the coincidence interface of Si-terminated CoSi2(111) with Al-terminated α-Al2O3(0001), matched at 7:4 surface cells, rotated by 19.1°, Al2O3 strained by 4.5% and 4.5% by RPBE (remark: not checked against measurements; an idealized interface; the partner is strained, as a thick film wouldn't be) => work of separation on the CoSi$_{2}$ side of the interface, with the CoSi$_{2}$ interfacial layer left behind 2.52 J/m^2